[r2SCAN] Nb3Ni2 (space group I4/mmm, no. 139): unit-cell parameter a = 3.204 angstrom, lattice parameter c = 14.70 angstrom
[r2SCAN+SOC] LaPtSn2 (space group P21/m, no. 11), Zr_La (15-fold site), 1 in every 8 substituted: DOS within ~0.4 eV of EF = 0.351 states/eV per atom
[LDA] 24R-SiC (space group R3m, no. 160), Ga_Si (site 3 of 8), x_Ga = 12.5% (remark: doubtful): total spin moment per cell = 0.152 μ_B, maximum local spin moment = 0.111 μ_B
[r2SCAN] Y6RhIn2 (space group P-62m, no. 189): unit-cell parameter a = 8.645 angstrom, lattice parameter c = 3.891 angstrom
[HSE03] La2AuCu2 (space group P4/mbm, no. 127), neutral Cu_i, 30-atom host supercell: DOS within ~0.4 eV of EF = 0.641 states/eV per atom
[GW (G0W0@r2SCAN)] Mg2AgInS4 (space group Fmm2, no. 42): calculated VBM–CBM gap = 3.13 eV
[r2SCAN+D3(BJ)] 4Hb-TaSe2, Re_Ta (site 2 of 2), 1 in every 12 substituted: unit-cell parameter a = 3.446 angstrom, lattice parameter c = 25.25 angstrom, avg. dopant–NN distance (6 neighbors) = 2.538 angstrom, ΔV_atom/V_atom = -0.880 %
[r2SCAN+D3(BJ)] Sb3Se4 (space group R-3m), Br substituting for Se (3-fold site), 1 in 16: energy of substitution = -0.03 eV
[r2SCAN] Pb3CdSSe3 (010) (space group Cm, no. 8), thickness t = 8.4 Å: ionization potential (IP) = 4.95 eV
[PBEsol] Ir3Zn2 (space group R-3m, no. 166): DOS within ~0.2 eV of EF = 0.635 states/eV per atom, modulus of rigidity (Hill average) = 109.0 GPa, polycrystalline Young's modulus (Hill) = 287.2 GPa, elastic stiffness c11 = 465.4 GPa, elastic stiffness c12 = 167.6 GPa, elastic stiffness c13 = 159.6 GPa
[PBEsol] Cd5ZnSe3Te3 (space group P3m1, no. 156), Sb_Te (site 2 of 3), 1 in every 9 substituted: energy of substitution = 1.55 eV
[PET-OMat-S (machine-learned potential)] LaNiCu11 (space group P-1, no. 2), neutral Ni_Cu (next to 12 Cu, 1 La and 1 Ni), 26-atom simulation cell, with respect to the elemental phases: E_form = -0.04 eV
[HSE06] Nb5Pt (space group P-1, no. 2): DOS within ~0.4 eV of EF = 0.609 states/eV per atom
[r2SCAN] WMoCr (11-20) (space group P3m1, no. 156), thickness t = 8.6 Å: DOS within ~0.2 eV of EF = 0.894 states/eV per atom
[MACE-MPA-0 (machine-learned potential)] Zn2Ge3O8 (space group C2/m, no. 12): heat of formation = -1.72 eV/atom
[HSE06+D3(BJ)] Bi2Sb4Se3Te6 (space group Cm, no. 8), 2D form, 1-layer slab: electron effective mass m* = 0.11 m0
[MACE-MPA-0 (machine-learned potential)] BaGa2Si2 (space group Cmcm, no. 63): modulus of rigidity (Hill average) = 27.30 GPa, polycrystalline Young's modulus (Hill) = 70.15 GPa, VRH Poisson's ratio = 0.285, longitudinal sound velocity vl (polycrystalline) = 4.358 km/s, aggregate shear-wave velocity VS = 2.391 km/s, θD^el = 278.5 K
[r2SCAN] Cd4SiGeSe8 (space group Amm2, no. 38): mass per unit volume = 4.923 g cm⁻³, ⟨dNN⟩ = 2.420 angstrom, unit-cell parameter a = 8.735 angstrom, lattice parameter b = 8.735 angstrom, lattice parameter c = 10.45 angstrom, average distance d_avg from Ge to the 4 nearest atoms = 2.366 angstrom
[HSE06] ScPdCu2Ni2 (space group Imm2, no. 44): calculated VBM–CBM gap = 0.00 eV
[PBEsol] MgIrZn, film, in (110) orientation,, thickness: approx. 9 Å: DOS within ~0.2 eV of EF = 0.603 states/eV per atom
[HSE06] Nb3WC4 (space group R-3m, no. 166), Mo_W, 1 in every 4 substituted: DOS within ~0.4 eV of EF = 0.299 states/eV per atom
[HSE06] Mo4Al3SiGe4 (space group Imm2) (remark: doubtful: it includes the strain energy of another functional's geometry): E_mix (ref. MoAlGe and MoSiGe, both I4mm) = -8.714 meV atom⁻¹
[r2SCAN] Zr3CoNi2Al3 (space group P-62m): atomic volume = 15.8 Å³ per atom
[PBEsol] NiTi2O5 (001) (space group Cmcm, no. 63), thickness t = 14.8 Å: calculated VBM–CBM gap = 0.40 eV